Task: estimate the LDA result for Sn2Au3Co3 [R3m] (at a pressure of 6 GPa).
Answer: near-Fermi-level density of states (DOS, window half-width ≈ 0.2 eV) 1.012 states/eV per atom, spin polarization near EF -48.01 % and maximum local spin moment 1.333 Bohr magnetons

Q: What does LDA (VWN) give for ordered Hf0.5Zr0.5Se2 [R-3m] (at a pressure of 6 GPa)?
A: The near-Fermi-level density of states (DOS, window half-width ≈ 0.2 eV) is 0.365 states/eV per atom.

Q: What does LDA give for IrSi [F-43m] (at a pressure of 12 GPa)?
A: The near-Fermi-level density of states (DOS, window half-width ≈ 0.2 eV) is 0.334 states/eV per atom and the average band velocity magnitude at EF is 9.091 10⁵ m/s.

Task: estimate the vdW-DF2 result for RuHfPb2O6 [C2/m].
Answer: near-Fermi-level density of states (DOS, window half-width ≈ 0.2 eV) 0.349 states/eV per atom, spin polarization near EF -98.98 % and maximum local spin moment 1.331 Bohr magnetons

Task: estimate the r²SCAN result for InNbS2 [P-6m2].
Answer: near-Fermi-level density of states (DOS, window half-width ≈ 0.2 eV) 0.303 states/eV per atom

Task: estimate the revTPSS result for TlCuF4 [R-3m].
Answer: near-Fermi-level density of states (DOS, window half-width ≈ 0.2 eV) 0.569 states/eV per atom, spin polarization near EF -76.55 % and maximum local spin moment 0.424 Bohr magnetons

Q: What does LDA give for ordered ReSe1.5Te0.5 [P3m1] (cell parameters taken from W2Se3Te)?
A: The near-Fermi-level density of states (DOS, window half-width ≈ 0.2 eV) is 0.860 states/eV per atom and the maximum local spin moment is 0.000 Bohr magnetons.

Task: estimate the GGA-PBE result for NiCoLuO4 [R3m].
Answer: near-Fermi-level density of states (DOS, window half-width ≈ 0.2 eV) 0.551 states/eV per atom and spin polarization near EF -79.65 %

Q: What does LDA give for CdI2-type FeI2?
A: The near-Fermi-level density of states (DOS, window half-width ≈ 0.2 eV) is 1.262 states/eV per atom, the average band velocity magnitude at EF is 0.876 10⁵ m/s, the spin polarization near EF is -97.76 % and the maximum local spin moment is 3.248 Bohr magnetons.
In experiments on it, the ordered moment is 3.7 μB (CdI2 type, for Fe).

Q: What does r²SCAN give for WTiO4 [I-4m2] (-2.25% (001) biaxial strain, out-of-plane dimension fixed)?
A: The near-Fermi-level density of states (DOS, window half-width ≈ 0.2 eV) is 0.244 states/eV per atom, the energy relative to the unstrained structure is 28.79 meV atom⁻¹ and the half-trace of the in-plane stress tensor (compression negative) is -20.23 GPa.

Task: estimate the GGA-PBE result for NbW2Mo [Pmmm] (+1.12% shear strain between [100] and [001]).
Answer: near-Fermi-level density of states (DOS, window half-width ≈ 0.2 eV) 0.413 states/eV per atom and average band velocity magnitude at EF 7.711 10⁵ m/s

Task: estimate the LDA result for CrHfN2 [P4/mmm].
Answer: near-Fermi-level density of states (DOS, window half-width ≈ 0.2 eV) 0.369 states/eV per atom, average band velocity magnitude at EF 5.546 10⁵ m/s, spin polarization near EF 13.79 % and maximum local spin moment 2.612 Bohr magnetons